r2SCAN run on Ga2Al3SI9 in No. 1 finished: density = 3.60 g/cm³, energy above competing phases = 18 meV/atom, cohesive energy = 2.76 eV/atom
r2SCAN run on ZnSi4C3N2 in I-4m2 finished: magnetic moment = 0.00 μB/atom
Boltzmann equation in PET-MAD, on a structure that the potential relaxed and DFT didn't run on CaO in P63/mmc, temperature: 300, grain: 20 finished: mean lattice thermal conductivity at 300 K by the Boltzmann equation in a learned potential = 13.90 W/(m K), lattice thermal conductivity in its best direction at 300 K by the Boltzmann equation in a learned potential = 14.54 W/(m K), lattice thermal conductivity in its worst direction at 300 K by the Boltzmann equation in a learned potential = 12.62 W/(m K), ratio of the best direction's lattice thermal conductivity to the worst's at 300 K by the Boltzmann equation in a learned potential = 1.15, mean lattice thermal conductivity with one isotope of each element at 300 K by the Boltzmann equation in a learned potential = 14.29 W/(m K), mean width of the phonons, as a share of their frequency, at 300 K by the Boltzmann equation in a learned potential = 1.71 % [lab value: CaO (Fm-3m): thermal conductivity 14 W/(m K) (ceramic, pore-free)]
r²SCAN+rVV10, from the optical spectrum run on Cu3Se4 in No. 164 finished: plasma energy of the free electrons = 3.53 eV
a model fitted to full electron-phonon transport (PBEsol, on bands fitted to HSE06's) run on WS2 in No. 194, carriers: holes finished: best power factor with holes, as a mean over directions, by a model fitted to full matrix elements = 51 μW/(cm K²)
r2SCAN run on Li10Au3Ge3Te2 in No. 160 finished: density = 5.97 g/cm³, energy above competing phases = 58 meV/atom, cohesive energy = 3.02 eV/atom, states at Fermi level = 0.21 per eV per atom
ensemble Monte Carlo (on r²SCAN's valleys corrected by HSE06) run on LuBiO4 in No. 65, bands: hse06, direction: fastest, kelvin: 300, field: 300, length: 50 finished: electron mobility along the field by Monte Carlo = 420 cm²/(V s)
r2SCAN run on Ag6O8(SO4) in F-43m finished: density = 6.03 g/cm³, energy above competing phases = 163 meV/atom, cohesive energy = 3.13 eV/atom
Boltzmann equation in r²SCAN, with Zn's mass set to 9 run on ZnBeO2 in No. 122, temperature: 300, mass of: Zn, mass: 9.0 finished: share of the lattice thermal conductivity that is tunnelling between modes at 300 K by the Boltzmann equation in r2SCAN, with one element's mass changed = 0.66 %, share of the heat-carrying phonons' scattering that is by four-phonon collisions at 300 K by the Boltzmann equation in r2SCAN, with one element's mass changed = 4.0 %, free path beyond which half of the heat is carried at 300 K by the Boltzmann equation in r2SCAN, with one element's mass changed = 87.4 nm, lattice thermal conductivity along a at 300 K by the Boltzmann equation in r2SCAN, with one element's mass changed = 80.31 W/(m K), lattice thermal conductivity along b at 300 K by the Boltzmann equation in r2SCAN, with one element's mass changed = 80.31 W/(m K), lattice thermal conductivity along c at 300 K by the Boltzmann equation in r2SCAN, with one element's mass changed = 71.12 W/(m K)
r²SCAN+U, with HSE06's ε∞ run on Ti2TaNbO8 in P1 finished: highest vibration at Γ, with the longitudinal shift = 838 cm⁻¹
optB86b-vdW run on NH4PbF3 in R3c finished: formation energy = -1.40 eV/atom
r²SCAN, for the best-conducting or the mean polarisation run on Ca3YO4 in No. 139 finished: energy of the lowest plasmon for the best-conducting or the mean polarisation = 2.28 eV
r²SCAN+rVV10 run on CuAsS2 in No. 62 finished: volume = 18.9 Å³/atom
r2SCAN run on ordered Mg0.25Zn0.75Se in No. 121 finished: magnetic moment = 0.00 μB/atom
r²SCANh run on MoSi2 in No. 180 finished: calculated band gap = 0.48 eV
r2SCAN run on Ba2AlTaO6 in No. 225, temperature: 300 finished: lattice thermal conductivity along c at 300 K by the Boltzmann equation in r2SCAN = 8.93 W/(m K)